[HSE] baddeleyite-type HfO2, O_{i}–Sn_{Hf} center, charge -1, spin 1/2, about C1 symmetry, nucleus: O with 2 O at 2.04 to 2.31 Å and 3 Hf at 2.10 to 2.34 Å, part of the defect and with the most spin (remark: this charge is never the stable one): isotropic hyperfine interaction with the oxygen-17 nucleus = -55.5 MHz, A_dip(¹⁷O) (A∥ = A_iso + 2A_dip) = -97.5 MHz, CQ(¹⁷O) = -8.83 MHz, EFG asymmetry (Vxx − Vyy)/Vzz = 0.26, site spin magnetisation (Voronoi-cell integration) = 0.600 electrons, atomic s spin population ρs (PAW sphere) = 0.011 electrons